Relaxed structures from a DFT study of an O vacancy in amorphous In-Ga-Zn oxide (In:Ga:Zn = 5:1:3)

They can include metastable forms and reference structures, such as a clean host or a free molecule. Learned potentials proposed many of the starting structures, and made any amorphous part.

A periodic cell (Ga8In40O95Zn24, charge +2), relaxed in r2SCAN:
167
Lattice="12.9704 0 0 0 12.9704 0 0 0 12.9704" pbc="T T T"
O 10.163 2.681 0.035
O 2.806 3.055 0.017
O 0.177 4.489 0.303
In 11.001 4.702 0.372
Zn 11.996 11.357 0.36
O 10.549 10.073 0.509
O 7.468 1.543 0.582
Zn 0.836 6.304 0.597
Zn 3.742 4.578 0.732
In 7.272 4.183 0.779
O 10.887 12.959 0.904
O 2.734 6.216 1.035
Zn 4.218 0.692 1.227
In 1.062 2.653 1.199
In 4.063 7.861 1.163
O 2.497 9.235 1.18
O 5.897 8.89 1.252
In 2.565 11.357 1.407
O 2.213 0.657 1.518
Zn 9.273 1.892 1.555
Zn 7.548 7.794 1.612
O 0.401 11.008 1.673
O 4.664 11.75 1.652
O 7.359 5.953 2.027
In 6.529 10.726 1.986
In 0.505 8.924 2.14
Ga 10.152 9.773 2.208
Zn 6.845 1.471 2.449
O 10.548 5.015 2.366
O 7.927 3.204 2.489
O 4.326 4.514 2.62
O 0.536 6.834 2.593
O 8.399 9.322 2.595
In 11.482 0.201 2.83
O 4.934 1.368 2.93
O 12.895 1.836 2.868
O 1.757 3.856 3.009
O 11.459 8.7 2.995
O 7.057 12.524 2.988
Zn 5.719 5.72 3.137
O 4.283 7.159 3.18
In 2.412 5.882 3.259
O 10.378 11.273 3.302
O 9.732 1.179 3.362
In 1.485 0.416 3.513
In 8.778 4.924 3.588
In 11.562 6.449 3.568
O 2.847 11.831 3.569
In 3.682 2.891 3.683
In 4.891 12.357 3.867
O 5.654 10.368 4.071
In 8.69 12.372 4.249
O 0.835 9.467 4.317
O 12.776 12.397 4.325
O 9.6 6.751 4.4
O 6.79 4.92 4.527
In 0.426 3.166 4.649
In 11.942 10.403 4.593
O 6.952 7.881 4.746
In 4.924 8.443 4.697
In 8.784 8.736 4.66
O 2.274 1.792 4.793
O 12.473 5.087 4.89
Zn 2.205 10.832 5.034
O 7.684 1.207 5.348
O 9.091 3.743 5.413
O 2.233 6.336 5.38
In 9.903 1.836 5.482
O 4.62 3.128 5.524
O 3.345 9.386 5.528
O 8.069 10.774 5.563
In 6.759 3.111 5.674
O 10.409 9.473 5.666
O 10.288 12.686 5.724
O 12.032 2.009 5.936
In 1.621 8.257 5.893
Zn 6.167 10.736 6.007
O 5.143 12.497 6.039
In 7.058 6.32 6.087
O 5.066 7.072 6.446
O 1.805 12.165 6.417
In 12.493 12.951 6.438
O 1.468 3.687 6.464
Ga 3.175 3.02 6.707
O 12.446 10.804 6.747
In 0.391 5.477 6.77
Zn 6.722 0.459 6.895
O 12.839 7.626 7.029
Zn 3.498 6.154 7.071
In 9.581 11.198 7.064
Zn 3.538 12.803 7.13
O 7.206 4.608 7.23
Zn 11.493 8.925 7.2
Zn 9.07 3.87 7.41
O 9.792 2.048 7.658
O 6.262 2.135 7.77
O 2.097 9.117 7.815
O 5.727 9.983 7.777
O 3.127 1.578 7.869
O 3.816 4.383 7.887
O 7.801 7.374 7.898
Zn 6.003 7.999 8.006
O 11.907 4.589 8.052
In 1.212 11.036 8.077
O 7.89 12.308 8.085
O 0.221 0.882 8.346
In 11.81 2.508 8.273
Zn 5.65 4.001 8.289
O 1.815 6.207 8.281
O 10.161 9.643 8.383
O 10.749 12.324 8.506
In 3.828 9.601 8.912
O 3.184 11.633 8.892
Ga 1.755 1.623 9.083
In 0.894 7.95 9.142
O 9.311 4.478 9.209
Zn 7.87 5.834 9.194
O 4.549 7.661 9.162
In 9.257 0.63 9.265
Zn 2.443 4.673 9.34
Zn 8.92 8.53 9.277
In 6.66 11.099 9.325
Zn 6.112 1.73 9.648
In 11.059 5.664 9.63
O 0.244 10.023 9.578
O 1.184 3.26 9.771
O 6.292 5.039 9.83
In 11.399 10.931 9.883
O 10.803 1.856 10.191
O 9.286 6.885 10.232
O 12.338 7.151 10.293
O 5.964 12.823 10.282
O 7.723 9.668 10.393
O 7.913 1.831 10.525
O 4.669 2.832 10.464
O 2.391 8.421 10.646
O 2.442 0.848 10.668
O 4.976 10.295 10.655
Ga 3.777 7.193 10.757
O 3.45 5.398 10.879
In 3.921 12.128 10.939
In 9.369 3.324 11.004
O 10.649 9.354 11.041
Ga 5.107 4.547 11.067
O 11.344 4.364 11.225
O 9.198 12.386 11.223
Zn 0.142 3.481 11.412
O 12.258 12.106 11.518
Ga 3.545 2.041 11.68
Ga 11.715 8.06 11.836
Zn 1.046 12.95 11.845
In 7.285 0.203 12.014
In 6.232 9.189 12.013
In 9.064 10.362 12.045
In 11.16 0.944 12.066
Ga 9.014 6.754 12.053
O 4.841 7.625 12.171
Zn 1.758 9.422 12.172
O 2.284 11.384 12.2
O 4.593 0.665 12.358
O 0.183 1.726 12.409
O 8.655 4.931 12.358
O 8.068 8.177 12.685
O 5.485 4.445 12.837
O 10.71 6.821 12.797
O 0.264 8.222 12.91
O 7.202 11.081 12.885

A periodic cell (Ga8In40O95Zn24, charge +2), relaxed in HSE06:
167
Lattice="12.9704 0 0 0 12.9704 0 0 0 12.9704" pbc="T T T"
O 10.174 2.7 0.021
O 2.813 3.059 0.03
O 0.177 4.496 0.315
In 11.01 4.702 0.365
Zn 11.963 11.378 0.365
O 10.491 10.135 0.524
O 7.523 1.366 0.609
Zn 0.85 6.31 0.615
In 7.283 4.308 0.789
Zn 3.756 4.577 0.75
O 10.929 0.058 0.908
O 2.749 6.224 1.063
Zn 4.197 0.671 1.23
In 1.073 2.666 1.209
In 4.062 7.877 1.191
O 2.496 9.234 1.202
O 5.897 8.894 1.263
In 2.551 11.352 1.416
O 2.193 0.648 1.525
Zn 9.26 1.859 1.513
Zn 7.561 7.827 1.606
O 0.4 10.985 1.644
O 4.649 11.737 1.669
In 6.514 10.73 1.99
O 7.357 5.996 2.062
In 0.491 8.927 2.143
Ga 10.147 9.793 2.218
O 10.539 5.029 2.348
Zn 6.831 1.449 2.422
O 7.915 3.22 2.413
O 4.326 4.514 2.642
O 0.533 6.846 2.602
O 8.408 9.323 2.625
In 11.474 0.24 2.848
O 4.925 1.359 2.928
O 12.902 1.857 2.868
O 1.765 3.865 3.008
O 11.453 8.707 2.976
O 7.042 12.498 3.025
Zn 5.716 5.718 3.165
O 4.297 7.165 3.194
In 2.413 5.885 3.257
O 10.389 11.296 3.303
O 9.713 1.181 3.368
In 1.484 0.431 3.51
In 8.79 4.905 3.595
In 11.558 6.445 3.555
O 2.841 11.851 3.571
In 3.688 2.886 3.684
In 4.888 12.348 3.873
O 5.641 10.36 4.084
O 0.808 9.474 4.322
In 8.694 12.37 4.254
O 12.777 12.417 4.309
O 9.61 6.74 4.381
O 6.81 4.915 4.535
In 0.427 3.181 4.64
In 11.934 10.425 4.59
In 4.926 8.444 4.709
In 8.802 8.714 4.665
O 2.268 1.808 4.775
O 6.963 7.917 4.841
O 12.473 5.097 4.884
Zn 2.197 10.828 5.016
O 7.679 1.231 5.364
O 9.104 3.736 5.405
O 2.226 6.353 5.353
In 9.894 1.832 5.486
O 4.622 3.116 5.52
O 3.319 9.363 5.494
O 10.416 9.472 5.649
O 8.089 10.792 5.573
In 6.749 3.108 5.679
O 10.284 12.695 5.728
O 12.025 2.009 5.912
In 1.605 8.257 5.882
Zn 6.189 10.747 6.009
O 5.143 12.499 6.036
In 7.033 6.305 6.104
O 1.478 3.718 6.427
O 5.053 7.063 6.445
O 1.799 12.158 6.419
In 12.506 12.968 6.421
Ga 3.167 3.021 6.696
O 12.438 10.836 6.725
In 0.372 5.478 6.766
Zn 6.723 0.467 6.908
Zn 3.473 6.126 7.015
O 12.842 7.636 7.021
In 9.585 11.212 7.069
Zn 3.532 12.802 7.134
O 7.197 4.584 7.217
Zn 11.498 8.952 7.198
Zn 9.053 3.852 7.414
O 9.788 2.036 7.663
O 3.097 1.583 7.85
O 6.251 2.122 7.81
O 2.112 9.115 7.809
O 5.729 9.998 7.788
O 3.817 4.38 7.867
O 7.769 7.339 7.909
Zn 5.982 8.012 7.992
O 11.914 4.574 8.059
In 1.212 11.015 8.052
O 7.887 12.303 8.098
O 0.208 0.93 8.321
In 11.78 2.503 8.262
Zn 5.644 3.978 8.301
O 1.803 6.209 8.254
O 10.14 9.646 8.375
O 10.746 12.313 8.52
In 3.833 9.616 8.919
O 3.171 11.625 8.898
Ga 1.743 1.642 9.077
In 0.903 7.95 9.123
O 9.32 4.464 9.217
Zn 7.872 5.813 9.209
O 4.565 7.703 9.199
Zn 8.888 8.509 9.227
In 9.265 0.604 9.283
Zn 2.464 4.698 9.327
In 6.672 11.093 9.341
O 0.209 10.019 9.517
In 11.067 5.646 9.632
Zn 6.134 1.716 9.696
O 1.229 3.278 9.791
O 6.296 5.011 9.838
In 11.389 10.936 9.899
O 10.803 1.841 10.202
O 9.31 6.884 10.211
O 12.353 7.134 10.264
O 5.983 12.802 10.32
O 7.694 9.624 10.382
O 7.949 1.802 10.548
O 4.676 2.827 10.495
O 2.43 0.847 10.647
O 2.369 8.414 10.646
O 4.969 10.306 10.662
Ga 3.774 7.213 10.768
O 3.47 5.417 10.871
In 3.918 12.125 10.944
In 9.38 3.312 11.004
Ga 5.107 4.544 11.075
O 10.692 9.356 11.065
O 11.356 4.359 11.222
O 9.156 12.275 11.152
Zn 0.18 3.516 11.418
O 12.255 12.133 11.52
Ga 3.519 2.038 11.677
Ga 11.748 8.032 11.807
Zn 1.062 12.937 11.838
In 7.344 0.123 12.004
Ga 9.038 6.759 12.026
In 6.216 9.19 12.018
In 9.049 10.293 12.023
In 11.239 1.006 12.081
O 4.809 7.662 12.194
Zn 1.77 9.411 12.191
O 2.293 11.376 12.21
O 8.657 4.944 12.337
O 4.527 0.65 12.356
O 0.231 1.751 12.41
O 8.066 8.157 12.67
O 5.5 4.472 12.843
O 10.728 6.809 12.768
O 0.27 8.209 12.909
O 7.2 11.024 12.89

A periodic cell (Ga8In40O96Zn24), relaxed in r2SCAN:
168
Lattice="12.9704 0 0 0 12.9704 0 0 0 12.9704" pbc="T T T"
O 2.852 3.028 0.022
O 10.177 2.718 0.074
O 0.26 8.322 0.064
O 0.186 4.504 0.326
Zn 12.002 11.372 0.349
In 11.009 4.752 0.446
O 10.533 10.111 0.516
O 7.449 1.544 0.606
Zn 0.826 6.338 0.619
Zn 3.767 4.571 0.716
In 7.268 4.195 0.79
O 10.867 0.002 0.912
O 2.754 6.215 0.984
In 4.077 7.868 1.116
O 2.544 9.266 1.149
Zn 4.257 0.72 1.205
In 1.076 2.659 1.182
O 5.902 8.9 1.211
In 2.598 11.376 1.373
O 2.254 0.662 1.488
Zn 9.276 1.885 1.554
Zn 7.551 7.81 1.585
O 0.437 11.067 1.63
O 4.688 11.777 1.629
O 7.393 5.973 2.019
In 6.521 10.722 1.981
In 0.547 8.97 2.156
Ga 10.176 9.796 2.222
Zn 6.882 1.491 2.497
O 7.963 3.229 2.492
O 10.619 5.153 2.454
O 4.376 4.511 2.601
O 0.596 6.862 2.623
O 8.408 9.336 2.572
In 11.475 0.187 2.841
O 12.909 1.817 2.839
O 4.954 1.389 2.925
O 1.794 3.839 2.978
O 11.492 8.759 3.023
O 7.064 12.517 2.998
Zn 5.76 5.741 3.142
O 4.345 7.183 3.117
In 2.47 5.875 3.194
O 10.382 11.273 3.339
O 9.728 1.181 3.367
In 1.49 0.393 3.46
In 8.856 4.951 3.608
O 2.896 11.851 3.562
In 3.685 2.899 3.684
In 11.672 6.558 3.85
In 4.922 12.382 3.866
O 5.616 10.358 4.062
O 0.958 9.611 4.219
In 8.692 12.363 4.273
O 12.791 12.375 4.283
O 6.84 4.932 4.517
O 9.555 6.769 4.57
In 8.739 8.782 4.643
In 11.988 10.336 4.646
In 0.463 3.142 4.663
O 6.926 7.89 4.701
In 4.893 8.402 4.724
O 2.261 1.766 4.769
O 12.331 4.87 4.937
Zn 2.316 10.834 5.043
O 2.454 6.37 5.238
O 7.645 1.223 5.318
O 9.107 3.734 5.438
In 9.902 1.827 5.499
O 4.617 3.145 5.522
O 8.06 10.765 5.574
In 6.772 3.139 5.68
O 12.589 7.497 5.67
In 1.583 8.193 5.726
O 3.371 9.365 5.667
O 10.376 9.469 5.675
O 10.254 12.697 5.726
O 12.038 1.965 5.943
Zn 6.155 10.722 5.993
O 5.133 12.498 6.045
In 7.161 6.346 6.063
In 12.604 0.004 6.362
O 1.501 3.789 6.424
O 5.119 7.016 6.435
O 1.8 12.143 6.41
Ga 3.167 3.071 6.714
O 12.36 10.918 6.742
In 0.116 5.507 6.813
Zn 6.729 0.468 6.893
Zn 3.46 6.128 6.962
Zn 11.228 8.366 7.007
In 9.684 11.166 7.067
Zn 3.509 12.804 7.13
O 7.236 4.627 7.225
Zn 9.104 3.866 7.443
O 9.717 1.994 7.677
O 1.821 8.998 7.735
O 5.676 9.941 7.734
O 3.114 1.596 7.85
O 6.254 2.161 7.754
O 3.82 4.42 7.891
O 7.807 7.392 7.907
Zn 5.985 7.953 8.004
In 1.104 10.972 8.04
O 7.866 12.286 8.067
O 11.931 4.356 8.166
O 1.701 6.242 8.151
O 11.931 7.067 8.165
In 11.736 2.347 8.315
Zn 5.663 4.061 8.267
O 0.257 0.845 8.377
O 10.197 9.598 8.355
O 10.701 12.322 8.592
In 3.698 9.536 8.754
O 3.115 11.56 8.829
Ga 1.763 1.657 9.092
O 4.458 7.645 9.077
O 9.337 4.511 9.219
Zn 7.909 5.85 9.21
In 0.705 7.886 9.243
In 9.18 0.588 9.318
Zn 2.378 4.76 9.266
Zn 8.963 8.534 9.294
In 6.615 11.065 9.271
Zn 6.108 1.747 9.626
In 11.157 5.738 9.619
O 0.268 10.031 9.675
O 6.275 5.113 9.81
O 1.297 3.274 9.869
In 11.382 10.859 9.863
O 10.747 1.83 10.229
O 5.928 12.816 10.219
O 9.304 6.898 10.266
O 7.718 9.679 10.372
O 4.687 2.851 10.462
O 2.474 0.824 10.646
O 7.879 1.859 10.554
O 2.362 8.447 10.602
O 4.944 10.259 10.57
Ga 3.743 7.226 10.717
O 3.429 5.428 10.828
O 12.573 6.946 10.764
In 3.909 12.089 10.876
In 9.383 3.366 11.007
Ga 5.088 4.586 11.035
O 10.657 9.306 11.075
O 11.314 4.397 11.266
O 9.11 12.389 11.252
Zn 0.124 3.551 11.408
O 12.229 12.123 11.51
Ga 3.565 2.03 11.655
Zn 1.033 12.945 11.8
In 7.199 0.216 12.021
Ga 11.71 8.051 11.976
In 6.218 9.213 11.973
In 9.046 10.367 12.04
In 11.17 0.975 12.094
Ga 9.008 6.763 12.069
O 4.839 7.637 12.115
Zn 1.731 9.44 12.14
O 2.29 11.395 12.165
O 4.637 0.652 12.327
O 0.2 1.742 12.385
O 8.629 4.944 12.361
O 8.052 8.205 12.662
O 5.5 4.488 12.805
O 10.641 6.865 12.935
O 7.164 11.086 12.875
